compound  space group  theory  phonon free energy F_ph(50 K) [meV atom⁻¹]  phonon free energy F_ph(100 K) [meV atom⁻¹]  phonon free energy F_ph(200 K) [meV atom⁻¹]  phonon free energy F_ph(298 K) [meV atom⁻¹]  phonon free energy F_ph(600 K) [meV atom⁻¹]  phonon free energy F_ph(1000 K) [meV atom⁻¹]
rhombohedral FeSiP3O11  R-3c  r²SCAN+U  101  100  94  82  16  -122
monoclinic RbGaCr2O8  C2/m  r2SCAN meta-GGA  74  71  60  41  -52  -229
hexagonal W3MoTe2Se6  P-6m2  r²SCAN+rVV10  33  30  13  -15  -144  -373
tetragonal PtGaO4  I4_1md  r2SCAN meta-GGA  75  74  67  53  -23  -178
hexagonal LaPdIn  P-62m  r2SCAN meta-GGA  16  9  -22  -64  -238  -530
MgCdSi2P4  I-4  r2SCAN meta-GGA  52  50  38  17  -85  -278
chalcopyrite CuGaSe2  I-42d  r2SCAN meta-GGA  28  24  2  -30  -172  -420
monoclinic scandium oxyfluoride (ScOF)  P2_1/c  r2SCAN meta-GGA  62  61  53  36  -50  -221